First-principles data

Formula	Space group	System	Theory	Remark	Result	expt.
GaInSe$_{3}$TeZn	P1	(001)-oriented surface, half a plane of Ga termination above Te, from the bulk band edges	HSE	-	electron affinity (EA) 3.83 eV	-
c-boron nitride	-	Be at the B position next to C at the B position	r²SCAN	-	binding energy E$_{b}$ (Be$_{B}^{-1}$ + C$_{B}^{+1}$ → (Be$_{B}$-C$_{B}$)$^{0}$, energy cost of separating the pair) 0.80 eV; binding energy E$_{b}$ (Be$_{B}^{-1}$ + C$_{B}^{-1}$ → (Be$_{B}$-C$_{B}$)$^{-2}$, energy cost of separating the pair) -0.21 eV	-
BaMg2Bi2	I4/mmm	(001) surface, ending in half a plane of Ba over Bi	r2SCAN+rVV10	-	isotropic part of the surface stress tensor (positive for tension) -0.8 N/m	-
MoO$_{12}$Sc$_{6}$	R$\bar{3}$	(11$\bar{2}$0)-oriented surface, Sc termination above O, O, Sc and O	r²SCAN	-	isotropic part of the surface stress tensor (positive for tension) 0.3 N/m	-
cerussite (PbCO3)	Pnma	S on O's site, site 4c at 0.1 0.25 0.59	r2SCAN with HSE06 band edges	further charges may be stable	transition level ε(0/+1) measured from the VBM 1.20 eV; transition level ε(0/+1) measured down from the CBM 3.43 eV	-
monoclinic hafnium oxide	P2$_{1}$/c	Sr at the Hf position next to Zr at the Hf position	r²SCAN	the host may rearrange around Sr_Hf–Zr_Hf(+2); the host may rearrange around Sr_Hf(+2)	binding energy E$_{b}$ (Sr$_{Hf}^{+2}$ + Zr$_{Hf}^{0}$ → (Sr$_{Hf}$-Zr$_{Hf}$)$^{+2}$, energy cost of separating the pair) -0.22 eV	-
GdO$_{24}$Y$_{15}$	C2	(001)-oriented surface, YO$_{3}$ termination above GdY, from the bulk band edges	HSE	-	electron affinity (EA) 0.13 eV	-
C15b Cu$_{4}$MgSn	-	(100)-oriented surface, half a plane of Mg termination above 2 Cu	r²SCAN	-	isotropic part of the surface stress tensor (positive for tension) 0.3 N/m	-
stannite Cu2MnSnS4	I-42m	-	r²SCAN	-	energy above the ground-state hull 8 meV per atom; cohesive energy 3.87 eV/atom; crystal density 4.38 g/cm³; formation energy E$_{f}$ calculated with spin–orbit coupling (SOC) -0.602 eV/atom	density = 4.343 g/cm³ (tetragonal, X-ray density)
W$_{x}$V$_{1-x}$S$_{2}$ (x = 0.75)	R3m	disordered solid solution	r2SCAN+rVV10	-	average sphere-integrated spin moment magnitude per V atom 0.41 μ_B	-
PdSb$_{2}$Sr$_{2}$	C2/m	(20$\bar{1}$)-oriented surface, Sb termination above Sr	r2SCAN+rVV10	-	Δz of surface Sb (positive away from the slab center) 0.05 angstrom	-
Sc2TaRu3	Cmmm	(130) surface, ending in half a plane of Ru over Sc2Ta	r²SCAN	-	isotropic part of the surface stress tensor (positive for tension) 0.7 N/m	-
KO$_{13}$P$_{4}$Ta	P2$_{1}$2$_{1}$2$_{1}$	neutral P-site vacancy, Wyckoff position 4a at (0.08, 0.39, 0.57), P-rich limit	r²SCAN	-	formation enthalpy 10.94 eV	-
Bi$_{3}$SbTe$_{6}$	R$\bar{3}$m	Bi-site vacancy, at the defect's most favorable μ limit	r2SCAN+rVV10 with HSE06 band edges	-	formation energy (E$_{F}$ = E$_{g}$/2) 0.71 eV	-
Ba4ZrO6	R-3c	(01-12) surface, ending in half a plane of Ba over O	r²SCAN	-	isotropic part of the surface stress tensor (positive for tension) 0.5 N/m	-
4H-silicon carbide	P6$_{3}$mc	Re at the C position, 2a site at (0, 0, 0.19)	r2SCAN with HSE06 band edges	further charges may be stable	ZPL (h⁺ capture at q = 0) 1.94 eV; lattice relaxation energy for hole capture by the 0 charge state 0.38 eV; ⟨ħω⟩ (h⁺ capture, initial q = 0) 70 meV; ΔE$_{b}$ (classical, nonradiative hole capture, q = 0) 1.61 eV; peak photon energy emitted if hole capture by the 0 charge state is radiative 1.56 eV; free-to-bound emission linewidth at 300 K (hole capture in charge state 0) 0.41 eV	-
β-Ga2O3	C2/m	N on O's site next to Ti on Ga's site	r²SCAN	-	binding energy E$_{b}$ (N$_{O}^{+1}$ + Ti$_{Ga}^{+1}$ → (N$_{O}$-Ti$_{Ga}$)$^{+2}$, energy cost of separating the pair) -0.39 eV; binding energy E$_{b}$ (N$_{O}^{0}$ + Ti$_{Ga}^{+1}$ → (N$_{O}$-Ti$_{Ga}$)$^{+1}$, energy cost of separating the pair) -0.17 eV; binding energy E$_{b}$ (N$_{O}^{-1}$ + Ti$_{Ga}^{+1}$ → (N$_{O}$-Ti$_{Ga}$)$^{0}$, energy cost of separating the pair) 0.58 eV	-
Cd$_{3}$Se$_{4}$Zn	P$\bar{4}$3m	-	r2SCAN+rVV10	-	V/N 26.8 Å^3/atom	-
Al$_{17}$N$_{3}$O$_{21}$	P1	O antisite on the N site, lattice site 1a (0.86 0.09 0.84), growth environment most favourable for its incorporation	r2SCAN with HSE06 band edges	further charges may be stable	defect formation energy at the valence band maximum (q = +1) -3.92 eV; defect formation energy at the valence band maximum (q = -1) 7.90 eV	-
C$_{22}$H$_{24}$N$_{4}$O$_{4}$Zn	P$\bar{1}$	S at the O position, Wyckoff 2i, at 0.16 0.16 0.03 in direct coordinates	r2SCAN+rVV10 with HSE06 band edges	-	zero-phonon line (ZPL) for electron capture at q = +1 2.65 eV; structural relaxation energy after a defect of charge +1 captures an electron 0.18 eV; peak emission energy E$_{em}$ for electron capture at charge +1 (if radiative) 2.47 eV; full width at half maximum of the emission band at 300 K for electron capture at charge +1 0.23 eV	-
Co$_{2}$Gd$_{3}$Ge$_{4}$	C2/m	(100)-oriented surface, half a plane of Gd termination above Ge	r²SCAN	-	surface energy σ 1.25 J/m^2	-
Ba$_{6}$Nb$_{4}$O$_{18}$Sn	R$\bar{3}$m	H interstitial, at the defect's most favorable μ limit	r2SCAN with HSE06 band edges	-	defect formation energy at the valence band maximum (q = +1) -2.34 eV; defect formation energy at the valence band maximum (q = 0) 1.65 eV; defect formation energy at the valence band maximum (q = -1) 6.26 eV	-
Cu$_{2}$GaInO$_{4}$	P$\bar{3}$m1	Ga-site vacancy, at the defect's most favorable μ limit	r2SCAN with HSE06 band edges	-	formation energy (E$_{F}$ = E$_{g}$/2) 3.90 eV	-
MgO$_{8}$Zn$_{7}$	Cm	Nd at the Zn position, lattice site 2a (0.09 0 0.67), growth environment most favourable for its incorporation	r2SCAN with HSE06 band edges	-	defect formation energy at the valence band maximum (q = +1) -1.44 eV; defect formation energy at the valence band maximum (q = 0) 1.34 eV	-